Calculated properties

Calculations on the neutral Pd vacancy (V_Pd) (site 4 of 4) in tetragonal Ga2Pd9Ta (No. 123) (48-atom simulation cell) with HSE06 (remark: doubtful: the cells may differ in a second way, such as a distortion that only some of them made, so their differences needn't come from the stated change) yield a density of states within about 0.4 eV of the Fermi energy of 0.213 states/eV per atom.